DFT results

* ligand-exchange pathway from RhCl3 + AlI3 to RhCl2I + AlClI2 in the gas phase: ωB97X-D3(BJ) new Rh–I bond length in the first product 2.46 Å, Mayer bond order (MBO) of the newly formed Rh–I bond in the first product 1.20, partial atomic charge (Hirshfeld) on Rh in product 1 0.39 e
* CH3CH2CH2* on Si-terminated t-WSi2(112): rev-vdW-DF2 shortest C–Si bond length between adsorbate and surface 1.92 Å, C–C bond length in the adsorbate 1.53 Å